Calculated properties

LAK on r²SCAN geometries run on amorphous InGaZnO4 of low density (5.24 g/cm³), O atom (bonded to 2 In, 1 Ga and 1 Zn; to 1 In, 1 Ga and 1 Zn without the defect; 2.86 Å from the defect) at an O vacancy holding two H (charge 0; as two H on metals; the missing O was bonded to 2 Ga and 1 Zn; nearest metals Ga at 1.7 Å, Ga at 1.9 Å, Zn at 3.4 Å, In at 3.9 Å and Ga at 4.1 Å) (remark: such values missed their lab check; a learned potential made the glass) finished: quadrupole coupling C_Q of ¹⁷O = 3.26 MHz
DD-r²SCAN run on α-quartz silicon(IV) oxide (space group P3₂21), boron interstitial (Bᵢ), most stable configuration of each charge state (remark: a doubtful state; not checked against measurements) finished: lowest principal value of the elastic dipole (positive if it expands the crystal) (charge +3, Fermi level at the valence band top) = -2.8 eV, middle principal value of the elastic dipole (positive if it expands the crystal) (charge +3, Fermi level at the valence band top) = -2.1 eV, highest principal value of the elastic dipole (positive if it expands the crystal) (charge +3, Fermi level at the valence band top) = -1.2 eV